Simulation summary

| formula | space group | case | functional | remark | result |
|---|---|---|---|---|---|
| Ti3Cu4 | I4/mmm | Cd substituting for Ti (Cd_{Ti}) (10-fold site), 1 of 15 replaced | HSE06 hybrid DFT | - | density of states within about 0.4 eV of the Fermi energy 0.333 states/eV per atom; near-E_F spin polarization -4.12 %; cell spin magnetic moment 0.974 Bohr magnetons; largest atomic spin magnetic moment 0.293 Bohr magnetons |
| Y2Au2Si3 | P21/m | neutral Si vacancy (6-fold site), 28-atom cell | vdW-DF2 | - | density of states within about 0.4 eV of the Fermi energy 0.315 states/eV per atom |
| YAlSi2 | P-3m1 | neutral vacant Si site (Va_{Si}) (3-fold site), 32-atom simulation cell | WC | doubtful | density of states within about 0.4 eV of the Fermi energy 0.262 states/eV per atom |
| L12 PtNi3 | Pm-3m | Au substituting for Ni (Au_{Ni}), 1 of 24 replaced | HSE12s | doubtful: the cell isn't fully relaxed | density of states within about 0.4 eV of the Fermi energy 0.273 states/eV per atom; near-E_F spin polarization -41.45 %; cell spin magnetic moment 27.38 Bohr magnetons; largest atomic spin magnetic moment 1.410 Bohr magnetons |
| IrPtSi | F-43m | As substituting for Si (As_{Si}), 1 of 8 replaced | HSE03 | - | density of states within about 0.4 eV of the Fermi energy 0.255 states/eV per atom |
| NbFe8Al3 | P3m1 | Cd substituting for Al (next to 3 Al, 12 Fe and 1 Nb), 1 in 9 | GGA-PBEsol | - | density of states within about 0.4 eV of the Fermi energy 1.000 states/eV per atom; near-E_F spin polarization 2.17 %; cell spin magnetic moment 31.52 Bohr magnetons; largest atomic spin magnetic moment 1.618 Bohr magnetons |
| Bi3As2Se2 | P-1 | - | DFT-LDA | - | density of states within about 0.4 eV of the Fermi energy 0.305 states/eV per atom |
| B1 columbium carbide | - | - | rev-vdW-DF2 | - | density of states within about 0.4 eV of the Fermi energy 0.359 states/eV per atom |
| beta1-Cu3Al | Fm-3m | Sc substituting for Al, 1 in 8 | r2SCAN meta-GGA | - | density of states within about 0.4 eV of the Fermi energy 0.281 states/eV per atom |
| Sn7Ge4Si3 | Cm | Al substituting for Ge (next to 3 Ge and 1 Sn), 1 in 12 | r2SCAN meta-GGA | - | density of states within about 0.4 eV of the Fermi energy 0.110 states/eV per atom |
| Mn5FeNi4 | P4/m | - | HSE06 hybrid DFT | - | density of states within about 0.4 eV of the Fermi energy 0.227 states/eV per atom; near-E_F spin polarization 4.46 %; largest atomic spin magnetic moment 3.953 Bohr magnetons |
| columbium | - | substitutional Ba (Ba_{Nb}), 6.25% Ba doping | r²SCAN+SOC | - | density of states within about 0.4 eV of the Fermi energy 1.256 states/eV per atom |
| Ir2Cu3Al5 | C2/m | Ag substituting for Cu (Ag_{Cu}) (10-fold site), 1 of 12 replaced | r²SCAN+SOC | - | density of states within about 0.4 eV of the Fermi energy 0.307 states/eV per atom |
| 1T-platinum(IV) selenide | - | Bi substituting for Pt (Bi_{Pt}), 1 of 9 replaced | HSE06+D3(BJ) | - | density of states within about 0.4 eV of the Fermi energy 0.103 states/eV per atom |
| NbPt6Sn | P4/mmm | neutral H interstitial defect (H_{i}), 32-atom simulation cell | HSE06 hybrid DFT | - | density of states within about 0.4 eV of the Fermi energy 0.441 states/eV per atom |
| Au5Cu3 | Cmmm | Ni substituting for Au (Ni_{Au}) (site 1 of 3), 1 of 20 replaced | vdW-DF3-opt2 | - | density of states within about 0.4 eV of the Fermi energy 0.330 states/eV per atom |
| K2NbSnO6 | Fm-3m | Bi substituting for Nb (Bi_{Nb}), 1 of 4 replaced | OFR2 | - | density of states within about 0.4 eV of the Fermi energy 0.506 states/eV per atom |
| Mg3CuO4 | Pm-3m | - | HSE06 hybrid DFT | - | density of states within about 0.4 eV of the Fermi energy 0.095 states/eV per atom |
| Ti6Co7 | R-3m | - | r2SCAN meta-GGA | doubtful | density of states within about 0.4 eV of the Fermi energy 1.054 states/eV per atom; near-E_F spin polarization -19.66 %; largest atomic spin magnetic moment 1.591 Bohr magnetons |
| BaCu2Al3 | Cmcm | - | r²SCAN+SOC | - | density of states within about 0.4 eV of the Fermi energy 0.263 states/eV per atom |
| La2InBi5 | Cmmm | Sn substituting for In (Sn_{In}), 1 of 4 replaced | r2SCAN meta-GGA | - | density of states within about 0.4 eV of the Fermi energy 0.558 states/eV per atom |
| Ba3YNb2O9 | P-3m1 | neutral native Nb interstitial (Nb_{i}), 30-atom simulation cell | HSE06 hybrid DFT | - | density of states within about 0.4 eV of the Fermi energy 0.145 states/eV per atom |
| orthorhombic copper germanium selenide | Imm2 | Si substituting for Cu (Si_{Cu}), 1 of 10 replaced | HSE12 | doubtful: the average over energy may be far from the value at the Fermi level itself, and can even change the other way | density of states within about 0.4 eV of the Fermi energy 0.090 states/eV per atom |
| Pd5Ag2Bi | C2/m | neutral Bi on the Ag site (Bi_{Ag}), 32-atom simulation cell | HSE06 hybrid DFT | - | density of states within about 0.4 eV of the Fermi energy 0.307 states/eV per atom |
| NbMo7 | R-3m | neutral Nb on the Mo site (Nb_{Mo}) (site 1 of 3), 32-atom simulation cell | r²SCAN+D3(BJ)-ATM | - | density of states within about 0.4 eV of the Fermi energy 0.489 states/eV per atom |
| RhNi5Cu6 | P2/m | Fe substituting for Ni (next to 8 Cu and 4 Ni), 1 in 10 | rMS-RPBEl | - | density of states within about 0.4 eV of the Fermi energy 1.089 states/eV per atom; near-E_F spin polarization -39.33 %; cell spin magnetic moment 8.221 Bohr magnetons; largest atomic spin magnetic moment 3.130 Bohr magnetons |
| PtPd2Ni5Ge8 | Pm | Li substituting for Pd (Li_{Pd}) (next to 6 Ge, 2 Ni and 2 Pt), 1 of 4 replaced | r2SCAN meta-GGA | - | density of states within about 0.4 eV of the Fermi energy 0.316 states/eV per atom |
| CaTi3Bi4 | Fmmm | Zr substituting for Ca (Zr_{Ca}), 1 of 4 replaced | r2SCAN meta-GGA | - | density of states within about 0.4 eV of the Fermi energy 0.481 states/eV per atom |
| Hf2MnIr | Fm-3m | Cu substituting for Ir (Cu_{Ir}), 1 of 8 replaced | GGA-PBEsol | - | density of states within about 0.4 eV of the Fermi energy 0.425 states/eV per atom |
| Y6As3TeS2 | C2/m | neutral vacant As site (Va_{As}) (site 1 of 2), 36-atom simulation cell | r²SCAN+SOC | - | density of states within about 0.4 eV of the Fermi energy 0.380 states/eV per atom |
| Hf2Zr2NbS10 | P3m1 | - | OFR2 | - | density of states within about 0.4 eV of the Fermi energy 0.219 states/eV per atom |
| Au5Cu | P-62m | Zn substituting for Au (next to 9 Au and 3 Cu), 1 in 30 | r2SCAN meta-GGA | doubtful: the average over energy may be far from the value at the Fermi level itself, and can even change the other way | density of states within about 0.4 eV of the Fermi energy 0.302 states/eV per atom |